Task: estimate the DFT-r2SCAN result for rhombohedral AlGaIn3N5 (R3m) (biaxially strained by +1.5% in the (10-10) plane) (remark: without LO-TO splitting).
Answer: highest optical phonon frequency at Γ 759 cm^-1

Q: What does DFT-PBEsol give for orthorhombic GaTi3C (Cmcm) (-2.4% strain along the [001] axis, no transverse cell relaxation)?
A: The DOS within ~0.2 eV of EF is 0.677 states/eV per atom, the energy relative to the unstrained structure is 8.876 meV atom⁻¹ and the uniaxial normal stress (compression negative) is -8.899 GPa.